We ran binary-encounter-Bethe (BEB) theory on Hartree-Fock orbitals with an ωB97M-V threshold on gaseous CuCp(NH3) (name: ammine(cyclopentadienyl)copper) (remark: not checked against measurements; Hartree-Fock's electronic state may differ from DFT's) and found that its peak total electron-impact ionization cross section is 17.7 Å² and its electron energy at the peak of the ionization cross section is 81 eV.
When the gas-phase dissociative ionization e⁻ + GeCl3Br → GeCl3⁺ + Br + 2 e⁻ is calculated with ωB97M-V//ωB97X-D3(BJ) (remark: not checked against measurements), the thermochemical threshold energy at 0 K is 11.58 eV.